Computed values

Compound	Case	Method	Remark	Result
SiNO glass (atomic ratio Si:N:O = 40:40:20)	P_{O}, mean over sites	DFT (r2SCAN)	the same calculation in HSE06 failed its lab check in oxides; a learned potential made the glass	(+/0) thermodynamic transition level above the valence band edge 0.92 eV; (0/-) thermodynamic transition level above the valence band edge 1.50 eV; (+/-) thermodynamic transition level above the valence band edge 1.21 eV
amorphous As40Te50Se10	-	r2SCAN+rVV10	a learned potential made the glass; this method failed its lab check; its conductivities tend to be low	AF thermal conductivity at 600 K 0.134 W/m·K
HfAlTaOx glass (Hf:Al:Ta = 50:30:20)	-	r2SCAN+rVV10	a learned potential made the glass	ρ 7.598 g/cm3; elastic modulus 136.202 GPa; average cation coordination number 5.755; average bond distance 2.008 Å; formation energy per atom -3.433 eV/atom
InGaO glass (atomic ratio In:Ga:O = 20:20:60)	-	r2SCAN+rVV10	a learned potential made the glass; this method failed its lab check; its conductivities tend to be low	harmonic Allen-Feldman heat conductivity at room temperature 0.778 W/m·K; thermal diffusivity at room temperature 0.310 mm²/s
AlHfO glass (atomic ratio Al:Hf:O = 25:12.5:62.5)	Cl_{O}, mean over sites	DFT (r2SCAN)	the same calculation in HSE06 failed its lab check; a learned potential made the glass	(+/0) thermodynamic transition level above the valence band edge 3.92 eV; (0/-) thermodynamic transition level above the valence band edge 3.74 eV; (+/-) thermodynamic transition level above the valence band edge 3.83 eV
LaO glass (atomic ratio La:O = 40:60)	Se_{O}, mean over sites	hybrid DFT (HSE06)	this method failed its lab check; a learned potential made the glass; the carrier often lies away from the defect	(0/-) thermodynamic transition level above the valence band edge 4.14 eV; (0/-) thermodynamic transition level below the conduction band edge 0.56 eV
amorphous Si48Al32Y20 oxide	-	DFT (r2SCAN)	a learned potential made the glass	static dielectric constant 7.638
As–Sb–Se–S glass (15 at.% As, 6 at.% Sb, 17 at.% Se and 62 at.% S)	-	r2SCAN+rVV10	a learned potential made the glass	ρ 3.133 g/cm3; elastic modulus 13.035 GPa; average number of nearest neighbors per atom 2.220; average bond distance 2.272 Å; formation energy per atom 0.014 eV/atom
Si-Y-La-O-N glass (cation ratio Si:Y:La = 63:24:13, N/(N+O) = 0.38)	-	a learned potential	-	ρ 3.976 g/cm3; number density of atoms 75.270 atoms/nm³; average cation coordination number 5.024
SiN glass (atomic ratio Si:N = 48:52, mass density 2.982 g cm⁻³)	-	r2SCAN+rVV10	a learned potential made the glass	harmonic vibrational heat capacity per unit mass at 100 K 0.165 J/(g K); harmonic vibrational heat capacity per unit mass at 150 K 0.320 J/(g K); harmonic vibrational heat capacity per unit mass at 200 K 0.465 J/(g K); harmonic vibrational heat capacity per unit mass at 250 K 0.590 J/(g K); harmonic vibrational heat capacity per unit mass at room temperature 0.695 J/(g K); harmonic vibrational heat capacity per unit mass at 400 K 0.848 J/(g K)
ZrO glass (atomic ratio Zr:O = 33.3:66.7)	C_{i}, mean over sites	hybrid DFT (HSE06)	this method missed its lab check; a learned potential made the glass	vertical level position in the gap measured from EV, charge change +1 to 0 4.56 eV; vertical charge transition level below the CBM, charge +1 to 0 0.66 eV; vertical level position in the gap measured from EV, charge change 0 to +1 2.01 eV; vertical charge transition level below the CBM, charge 0 to +1 3.20 eV; vertical level position in the gap measured from EV, charge change -1 to 0 2.15 eV; vertical charge transition level below the CBM, charge -1 to 0 3.05 eV
InHfOx glass (In:Hf = 70:30)	-	r2SCAN with HSE06's shift	a learned potential made the glass	refractive index at 633 nm 2.078